First-principles data

harmonic transition-state theory on rev-vdW-DF2 gives SiHCl$_{3}$* dissociating to SiCl$_{3}$* + H* on Ni/Si-terminated NiSi(111) at 1.9 Me-amd/nm² (1.54 nm² cell, Me-amd: N,N'-dimethylacetamidinate) (remark: this method missed its lab check on clean surfaces' barriers; the layer rearranges into a higher form than its reference, and a lower one may exist; the search may have missed a lower arrangement of the layer; may be too fast, as any rise to the separated fragments isn't counted) a base-10 logarithm of the forward reaction rate constant in s⁻¹ at 200 °C of 6.7, a base-10 logarithm of the forward reaction rate constant in s⁻¹ at 300 °C of 7.7 and a base-10 logarithm of the forward reaction rate constant in s⁻¹ at 400 °C of 8.3.
harmonic transition-state theory on r²SCAN+rVV10//rev-vdW-DF2 predicts that CH$_{3}$CO(ads) → CH$_{3}$(ads) + CO(ads) on Rh(100) (remark: the same calculation in rev-vdW-DF2 missed its lab check on barriers) has a base-10 logarithm of the forward reaction rate constant in s⁻¹ at 200 °C of 2.9, a base-10 logarithm of the forward reaction rate constant in s⁻¹ at 300 °C of 4.7, a base-10 logarithm of the forward reaction rate constant in s⁻¹ at 400 °C of 6.0 and a log10 of the reverse reaction rate per site in s⁻¹ at unit coverages and 300 °C of 0.9.
harmonic transition-state theory on rev-vdW-DF2 gives the splitting of Si$_{3}$H$_{8}$* into SiH$_{3}$SiH$_{2}$* and SiH$_{3}$* on the silicon-terminated (110) face of Mo$_{3}$Si already carrying 8.9 adsorbed chlorine atoms per square nanometer (1.35 nm² cell) (remark: this method missed its lab check on clean surfaces' barriers; the layer rearranges into a higher form than its reference, and a lower one may exist; DFT didn't follow the whole path) a base-10 logarithm of the forward reaction rate constant in s⁻¹ at 200 °C of -13.5, a base-10 logarithm of the forward reaction rate constant in s⁻¹ at 300 °C of -9.5, a base-10 logarithm of the forward reaction rate constant in s⁻¹ at 400 °C of -6.6, a log10 of the reverse reaction rate per site in s⁻¹ at unit coverages and 300 °C of 5.9 and a log10(reaction probability per collision from the gas) at 300 °C, site blocking by the layer ignored of -22.9.
harmonic transition-state theory on rev-vdW-DF2 predicts that the decomposition of chemisorbed or physisorbed CH3CNC(CH2)CH2 to surface-bound CH2C(CH2)NCCH2 and H on Co/Si-terminated CoSi2(110) (remark: this method missed its lab check on barriers; the surface itself rearranges) has a base-10 logarithm of the forward reaction rate constant in s⁻¹ at 200 °C of 7.2, a base-10 logarithm of the forward reaction rate constant in s⁻¹ at 300 °C of 8.2 and a base-10 logarithm of the forward reaction rate constant in s⁻¹ at 400 °C of 8.8.
harmonic transition-state theory on optB88-vdW//rev-vdW-DF2 gives the splitting of Al(CH$_{3}$)Cl* into AlCl* and CH$_{3}$* on the NiAl(100) surface with aluminum as the outermost layer (remark: the same calculation in rev-vdW-DF2 missed its lab check on barriers) a base-10 logarithm of the forward reaction rate constant in s⁻¹ at 200 °C of 7.6, a base-10 logarithm of the forward reaction rate constant in s⁻¹ at 300 °C of 8.4, a base-10 logarithm of the forward reaction rate constant in s⁻¹ at 400 °C of 9.0 and a log10 of the reverse reaction rate per site in s⁻¹ at unit coverages and 300 °C of 3.8.
harmonic transition-state theory on optB88-vdW//rev-vdW-DF2 gives the elementary step N$_{2}$H$_{4}$* → NH$_{2}$NH* + H* on the Ru(10$\bar{1}$5) surface precovered by 1.2 chd nm⁻² (1.69 nm² cell, chd: 1,3-cyclohexadiene) (remark: the same calculation in rev-vdW-DF2 missed its lab check on clean surfaces' barriers) a base-10 logarithm of the forward reaction rate constant in s⁻¹ at 200 °C of 7.1, a base-10 logarithm of the forward reaction rate constant in s⁻¹ at 300 °C of 8.1, a base-10 logarithm of the forward reaction rate constant in s⁻¹ at 400 °C of 8.9 and a log10 of the reverse reaction rate per site in s⁻¹ at unit coverages and 300 °C of 1.1.
harmonic transition-state theory on optB88-vdW//rev-vdW-DF2 predicts that CH$_{3}$OH* dissociation into CH$_{3}$* and OH* on Mo(110) with 7.1 preadsorbed CO per nm² (1.12 nm² cell) (remark: the same calculation in rev-vdW-DF2 missed its lab check on clean surfaces' barriers; a lower path, on which other bonds change too, may exist) has a base-10 logarithm of the forward reaction rate constant in s⁻¹ at 200 °C of 1.9, a base-10 logarithm of the forward reaction rate constant in s⁻¹ at 300 °C of 4.0, a base-10 logarithm of the forward reaction rate constant in s⁻¹ at 400 °C of 5.5 and a log10 of the reverse reaction rate per site in s⁻¹ at unit coverages and 300 °C of -9.0.
harmonic transition-state theory on rev-vdW-DF2 predicts that the reaction Cu(hfac)(cod)* → Cu(cyclo[CH2CH2CHCHCH2CHCHCH])(hfac)* + H* on Al-terminated θ-CuAl2(001) precovered with 15.9 Al per nm² (1.83 nm² cell, cod: 1,5-cyclooctadiene, hfac: hexafluoroacetylacetonate) (remark: this method missed its lab check on clean surfaces' barriers; the surface itself rearranges; may be too fast, as any rise to the separated fragments isn't counted) has a base-10 logarithm of the forward reaction rate constant in s⁻¹ at 200 °C of -1.9, a base-10 logarithm of the forward reaction rate constant in s⁻¹ at 300 °C of 0.8 and a base-10 logarithm of the forward reaction rate constant in s⁻¹ at 400 °C of 2.7.
harmonic transition-state theory on rev-vdW-DF2 predicts that HI* → H* + I* on CO-precovered Ir(111) (7.8 CO/nm²) (1.03 nm² cell) (remark: this method missed its lab check on clean surfaces' barriers; the layer rearranges into a higher form than its reference, and a lower one may exist; an adsorbed state may be short-lived; the saddle is mainly another motion than the bond's breaking) has a base-10 logarithm of the forward reaction rate constant in s⁻¹ at 200 °C of 12.2, a base-10 logarithm of the forward reaction rate constant in s⁻¹ at 300 °C of 12.3 and a base-10 logarithm of the forward reaction rate constant in s⁻¹ at 400 °C of 12.3.
harmonic transition-state theory on rev-vdW-DF2 predicts that the decomposition of chemisorbed or physisorbed CHCCHC to surface-bound CCHCC and H on Al/Ru-terminated RuAl(110) (remark: this method missed its lab check on barriers) has a base-10 logarithm of the forward reaction rate constant in s⁻¹ at 200 °C of 6.6, a base-10 logarithm of the forward reaction rate constant in s⁻¹ at 300 °C of 7.8, a base-10 logarithm of the forward reaction rate constant in s⁻¹ at 400 °C of 8.6 and a log10 of the reverse reaction rate per site in s⁻¹ at unit coverages and 300 °C of 6.8.
harmonic transition-state theory on RPBE//rev-vdW-DF2 predicts that the splitting of surface-bound SiHCl$_{3}$ into surface-bound SiHCl$_{2}$ and Cl on the Co/Si-terminated (100) face of CoSi already carrying 3.4 CO adsorbates per square nanometer (1.17 nm² cell) (remark: an adsorbed state may be short-lived; only an estimate, as no saddle converged) has a base-10 logarithm of the forward reaction rate constant in s⁻¹ at 200 °C of 9.0, a base-10 logarithm of the forward reaction rate constant in s⁻¹ at 300 °C of 9.6 and a base-10 logarithm of the forward reaction rate constant in s⁻¹ at 400 °C of 10.1.
harmonic transition-state theory on optB88-vdW//rev-vdW-DF2 predicts that the step from cyclo[C(O)CCH$_{2}$CH$_{2}$CHCCH$_{2}$CH$_{2}$]* and O* (initial state) to cyclo[C(O)CCHCH$_{2}$CHCCH$_{2}$CH$_{2}$]* and OH* (final state) on the Pt(111) facet (remark: the same calculation in rev-vdW-DF2 missed its lab check on barriers) has a log10 of the forward rate constant in s⁻¹ at 200 °C, per site at unit coverages of 2.9, a log10 of the forward rate constant in s⁻¹ at 300 °C, per site at unit coverages of 4.7, a log10 of the forward rate constant in s⁻¹ at 400 °C, per site at unit coverages of 6.0 and a log10 of the reverse reaction rate per site in s⁻¹ at unit coverages and 300 °C of 0.7.